1. rubidium tin vanadium fluoride (RbSn2VF8) [P-1, #2]: HSE computed Eg^dir 3.32 eV, computed band gap with SOC 3.26 eV
2. barium gold germanide (BaAuGe2) [Cmcm, #63]: r²SCAN ε′(633 nm) 4.7, Im(ε) at 633 nm 13
3. Hf3Zr2Al intermetallic [Cmmm, #65]: r²SCAN Hf–Al nearest-neighbor distance 3.08 Å, Hf–Zr nearest-neighbor distance 3.08 Å
4. Ba3OTe2 [Pnma, #62]: r2SCAN+rVV10 shifted to the HSE06 gap static refractive index n(0) 2.23, electronic part of the relative permittivity (εel) 4.98, n(589 nm) 2.38, birefringence Δn at long wavelengths 0.024, 589 nm birefringence 0.026, energy at which direct absorption first reaches 1 per micrometre 2.58 eV
5. plutonium platinum germanide (PuPtGe) [Imm2, #44]: HSE computed bandgap 0.00 eV
6. Ti2TaPt intermetallic [Ama2, #40]: r²SCAN Ti 3d projected DOS at the Fermi level (states/eV per Ti atom) 0.78, Ta 5d projected DOS at the Fermi level (states/eV per Ta atom) 0.67, Pt 5d projected DOS at the Fermi level (states/eV per Pt atom) 0.22
7. Rh2SbO6 [P42/mnm, #136]: r²SCAN elastic constant C11 285 GPa, elastic constant C12 228 GPa, elastic constant C13 170 GPa, elastic constant C33 519 GPa, elastic constant C44 107 GPa, elastic constant C66 225 GPa
8. HgIn intermetallic [R-3m, #166]: r²SCAN ε″ (interband, 3 eV) 6.8, ε″ (interband, 5 eV) 1.8